Computed values

LAK predicts that interstitial O in a stack of monoclinic HfO2(010) between TiN(001) electrodes (6.4 Å from the electrode's outer plane at interface 1, in the monoclinic HfO2, 9.4×10¹³ per cm²) (remark: one site in one model; the defect moves or rebonds away from this site; includes another atom's leaving its site) has a charge state at the electrode's Fermi level of -2 e, a number of Bader electrons that the electrode gains from the defect of -1.01 and a Bader charge of the O atom of -1.36 e.